SnRhMn (P6₃/mmc, hexagonal) by r2SCAN, with independent particles -> extinction coefficient κ of the film at a wavelength of 193 nm 1.89, n (film, λ = 193 nm) 1.93, film thickness required to reach an optical density of 3 at 193 nm 56 nm
2H-Ge₀.₅Si₀.₅ by HSE06 hybrid DFT -> cell volume per atom 21.4 Å³ per atom
ordered Mg₀.₅Zn₀.₅S (P4̄m2, tetragonal), temperature: 300 by Boltzmann equation in r2SCAN+rVV10 -> isotropic average of the lattice thermal conductivity tensor at 300 K (Boltzmann transport, r2SCAN meta-GGA) 17.96 W/m·K, lattice thermal conductivity along the least conductive direction at 300 K (dispersion-corrected r2SCAN) 15.5 W/m·K, lattice thermal conductivity anisotropy ratio κ_max/κ_min at 300 K (BTE, r2SCAN) 1.24, mean fractional phonon linewidth at T = 300 K from r²SCAN Boltzmann transport calculations 1.00 %, r2SCAN BTE coherent share of κ_lat at 300 K 0.54 %
Ag₂Zn₂FeP₃O₁₂ (Cc, monoclinic), element: Ag by harmonic phonons (r2SCAN+U, with PBEsol+U's Born charges) -> minimum Γ-point optical phonon frequency using r2SCAN with a Hubbard U correction (imaginary modes negative) 40 cm⁻¹, max. phonon frequency at q = 0 (r2SCAN+U, without NAC) 1101 cm⁻¹, minimum phonon frequency over cell-doubling q-points calculated with r2SCAN+U (negative values indicate imaginary modes) 38 cm⁻¹, wavenumber of the largest imaginary mode at the r²SCAN+U level (written as negative, 0 if absent) 0 cm⁻¹, upper limit of the r²SCAN+U phonon spectrum 1127 cm⁻¹, average vibrational frequency from r2SCAN with a Hubbard U correction 432 cm⁻¹
AlMnSi (P4/mmm, tetragonal) by DD-r2SCANH -> difference between the lowest direct and fundamental band gaps (E_dir − Eg) in DD-r2SCANH 0.44 eV
Zn4Ge3Se10 (I-42d) by HSE06 hybrid DFT -> calculated smallest direct gap 1.73 eV
Tc₄ZrSc (P6₃mc, hexagonal) by anisotropic Eliashberg theory in PBEsol -> anisotropic Eliashberg Tc 12.1 K
ordered W₀.₇₅Mo₀.₂₅S₂ (P6̄m2, hexagonal) by r2SCAN meta-GGA -> ε_elec from r2SCAN 10.92
Pr₃CaTe₄ (Pm3̄m, cubic) by r2SCAN+rVV10 (remark: 4f moments left out) -> net spin moment 0.00 μB/atom
ordered Hg₀.₂₅Zn₀.₇₅S (P4̄3m, cubic), (331) surface plane by r2SCAN+rVV10 (remark: may be polar) -> surface energy γ 0.74 J/m^2
AuIr₉Zr₁₀Ge₂Sb₈ (Cm, monoclinic), (010) surface plane by r2SCAN+rVV10 -> surface energy γ 1.92 J/m^2
hexagonal Sb₂Te by vdW-DF-cx -> net spin moment 0.00 μB/atom
Hf₃YO₃N₃ (R3̄, rhombohedral) by TASK -> calculated TASK band gap indirectness (E_dir − Eg) 0.43 eV
Mn₂NTe (P4/nmm, tetragonal) by r2SCAN meta-GGA -> ρ0λ 32.0 10⁻¹⁶ Ω m², best-axis ρλ product 21.5 10⁻¹⁶ Ω m², spin polarization P of the electric current (P < 0 for minority spin) -5 %
FeScF5 (C2/c) by r2SCAN+U -> heat of formation -3.49 eV atom⁻¹
Pa3Tc2RhSn3 (C2/m) by r2SCAN meta-GGA -> heat of formation -0.49 eV atom⁻¹
ordered Mg₀.₅Zn₁.₅NI (Pbca, orthorhombic), temperature: 300 by Boltzmann equation in r2SCAN+rVV10 -> mean phonon Γ/ω (r2SCAN+vdW, 300 K) 7.6 %, relative coherence contribution to the lattice thermal conductivity at 300 K (dispersion-corrected r2SCAN) 54 %
Mg2FeH6 (Fm-3m), temperature: 300 by r2SCAN meta-GGA -> c-axis lattice thermal conductivity at 300 K from the Boltzmann transport equation with r2SCAN 7.46 W/m·K
PbZnP₈ (P4/nmm, tetragonal), temperature: 600, bands: hse06, carriers: holes, doping: 19 by AMSET without the carriers' screening of phonons (r2SCAN's bands fitted to HSE06's, with spin-orbit coupling) -> relative contribution of polar optical phonons to hole scattering in the pure crystal at 600 K 88 %, inverse hole lifetime due to polar phonons in the impurity-free crystal at 600 K 88.2 per ps, AMSET-predicted p-type electrical conductivity at a carrier density of 10¹⁹ cm⁻³ and T = 600 K 57 S/cm, S (AMSET, p = 10¹⁹ cm⁻³, T = 600 K) 410 μV/K
Zr₁₂Mg₃N₁₆ (R3̄m, rhombohedral) by r2SCAN meta-GGA -> shear elastic modulus 170 GPa, Young's modulus 413 GPa
Rb11Ag3O5 (R-3m) by r2SCAN+rVV10 -> crystallographic density Dx 4.67 g/cm³, E_hull (compound itself excluded from the hull) 39 meV atom⁻¹, energy of cohesion 2.58 eV atom⁻¹, DOS(EF) 0.09 per eV per atom
Zn(OH)2·H2O (P1) by DFT (PBEsol) -> compression modulus 34 GPa
AlCl3 (R-3c) by r2SCAN meta-GGA -> calculated bandgap 4.11 eV
SiPO₃N (P1, triclinic), temperature: 300 by Boltzmann equation in r2SCAN -> isotropic average of the lattice thermal conductivity tensor at 300 K (Boltzmann transport, r2SCAN meta-GGA) 25.76 W/m·K, minimum over directions of the r2SCAN lattice thermal conductivity (LTC) at 300 K 22.3 W/m·K, lattice thermal conductivity anisotropy ratio κ_max/κ_min at 300 K (BTE, r2SCAN) 1.28, mean fractional phonon linewidth at T = 300 K from r²SCAN Boltzmann transport calculations 1.10 %, r2SCAN BTE coherent share of κ_lat at 300 K 1.00 %